Calculated properties

According to r2SCAN+rVV10, Cu1 Ga1 P1 (#164) has a ΔH_f of -0.12 eV/atom.

At the r²SCAN level, Al1 Mo4 N5 (#194) shows a density of 8.22 g/cm3, an energy relative to the most stable decomposition products of 195 meV atom⁻¹, an atomization energy per atom of 5.57 eV/atom and a DOS at the Fermi level of 0.42 per eV per atom.